4H-SiC [#186], Ba incorporated on the C sublattice (BaC), 4H structure, defect on C_h with net charge +2 and 2 unpaired electrons by HSE06 (remark: from a small supercell, whose images affect the defect strongly) → on-site force constant of Ba (softest direction) 9.9 eV/Å², on-site force constant of Ba (intermediate direction) 10.0 eV/Å², on-site force constant of Ba (stiffest direction) 10.5 eV/Å²